First-principles data

Crystal & Space group & System & Functional & Remark & Calculated VBM–CBM gap [eV] \\
\hline
Ru1 Se1 Te1 (100) surface & P21/c & 12.3 Å thick layer & MGGAC & - & 1.07 \\
As1 Cu1 Mg1 & - & film with its surfaces parallel to the (11-20) planes, thickness ≈ 8 Å, indices referred to the ordered cell, Hg substituted for the outermost Mg & HSE & - & 0.73 \\
Al1 Bi1 O3 (001) surface & Pcca & 19.6 Å thick layer & LDA & - & 1.86 \\
Ba1 Co1 Cu1 F6 (100) surface & C2 & 8.4 Å thick layer & HSE & doubtful & 1.43 \\
TaNb2W6Al3 & Immm & - & r²SCAN & - & 0.00 \\
Ga2 In1 Ni2 & - & film with its surfaces parallel to the (10-10) planes, thickness ≈ 11 Å, indices referred to the ordered cell, Zn substituted for the outermost Ga & HSE & - & 0.00 \\
Pd3 Se4 (110) surface & C2/m & 10.9 Å thick layer & GGA-PBEsol & - & 0.00 \\
Cu2 Gd1 Ge2 (100) surface & I4/mmm & 4.0 Å thick layer & r²SCAN & - & 0.00 \\
Bi5SbSe3Te6 & Cm & sheet, 2 layers & LDA & - & 0.45 \\
As4 Ga3 In2 P1 & Imm2 & - & HSEsol & - & 0.85 \\
NiSe & P-3m1 & sheet, 1 layer & BEEF-vdW & - & 0.00 \\
In2 Po5 & C2/m & - & LDA (VWN) & doubtful: the gap is so narrow that the bands may be crossed or inverted & 0.12 \\
Pt2 Rh1 Ti3 & - & film with its surfaces parallel to the (110) planes, t_film ≈ 8 Å, surface ∥ parent {110}_tet, Ni replacing the outermost Pt & HISS & - & 0.00 \\
Po3 S1 Sr4 & Pm-3m & - & RS-DDH & - & 2.73 \\
Co1 Fe1 Ta1 Ti1 (110) surface & F-43m & 6.3 Å thick layer & r²SCAN & doubtful & 0.00 \\
tellurium disulfide & C2 & nanosheet, 2 ML & TASK & - & 2.46 \\